orthorhombic HfO2 in Pca21, defect pair of nitrogen substituting for oxygen and yttrium substituting for hafnium (N_O–Y_Hf), charge state +2, 3-fold coordinated O site, C1 symmetry by PBEsol at r²SCAN's lattice => average N–O bond length over 2 bonds to the defect N 1.462 angstrom
rhombohedral LaAlO3, defect pair of nitrogen substituting for oxygen and a lanthanum-site vacancy (N_O–V_La), q = +1, point group C1 by HSE06 at r²SCAN's lattice => average N–O bond length over 2 bonds to the defect N 1.364 angstrom
HfZrO4 in Pc, defect pair of nitrogen substituting for oxygen and scandium substituting for hafnium (N_O–Sc_Hf), polar orthorhombic phase, alternating Hf and Zr (001) planes, +2 charge state, 3-fold coordinated O site, C1 symmetry by RPBE at r²SCAN's lattice => average N–O bond length over 2 bonds to the defect N 1.472 angstrom
A-type La2O3, defect pair of nitrogen substituting for oxygen and a lanthanum-site vacancy (N_O–V_La), charge state +2, 4-fold coordinated O site, C1 symmetry by PBEsol at r²SCAN's lattice => average N–O bond length over 2 bonds to the defect N 1.266 angstrom